Simulation summary

Bi$_{2}$SbTe in R-3m, (10-10) facet, film thickness 8.0 Å
functional: HISS
remark: doubtful: it includes the strain energy of another functional's geometry
surface energy σ: 0.3 J m-2

Fe$_{9}$Al$_{8}$In$_{4}$ in P1
functional: r²SCAN
electronic density of states near the Fermi level (within about 0.4 eV): 0.401 states/eV per atom
DOS spin polarization near E$_{F}$: -38.72 %
highest spin moment of any atom: 2.604 Bohr magnetons
mixing energy relative to Fe$_{3}$Al$_{4}$ and Fe$_{3}$In$_{4}$ in the C2/m structure: 44.17 meV per atom

LaAl$_{3}$Si in I4mm, gallium-on-aluminum substitution (5-fold site), 1 of 15 replaced
functional: vdW-DF3-opt2
electronic density of states near the Fermi level (within about 0.4 eV): 0.443 states/eV per atom

SnSb$_{2}$Te$_{4}$ in R-3m, molybdenum-on-antimony substitution, 1 of 8 replaced
functional: PBEsol+SOC
cell spin magnetic moment: 2.976 Bohr magnetons
highest spin moment of any atom: 2.054 Bohr magnetons
magnitude of the largest atomic orbital magnetic moment: 0.003 Bohr magnetons

Nb$_{3}$W$_{3}$Mo$_{2}$ in Immm
functional: PET-OMat-S (machine-learned potential)
bulk modulus B: 239 GPa

Pt5Zn3 in Cmmm, Hg substituting for Zn (next to 8 Pt and 4 Zn), 16.7% Hg
functional: optB86b-vdW
electronic density of states near the Fermi level (within about 0.4 eV): 0.553 states/eV per atom

MnCo$_{3}$ in I4/mmm, (100) facet, film thickness 5.2 Å
functional: PBEsol
magnetic moment per atom: 2.0 μB/atom

SrPdAuSi$_{2}$ in I-4m2
functional: GAM
remark: doubtful: it includes the strain energy of another functional's geometry
E$_{f}$: -0.4 eV per atom

La$_{5}$FeAg$_{2}$ in Pbam, (010) facet, film thickness 12.2 Å
functional: LDA
workfunction: 3.3 eV

AgHg$_{2}$InTe$_{4}$ in I-42m, cadmium-on-mercury substitution, 1 of 8 replaced
functional: PBEsol
theoretical E$_{LUMO}$ − E$_{HOMO}$: 0.000 eV

Mg$_{3}$Zn$_{3}$S$_{4}$Se$_{2}$ in P3m1
functional: LDA
E$_{f}$: -1.1 eV per atom

Ga2Al4N3P3 in Cm, Fe substituting for Ga (4-fold site), 1 in 4
functional: r²SCAN
cell spin magnetic moment: 5 Bohr magnetons
highest spin moment of any atom: 3.582 Bohr magnetons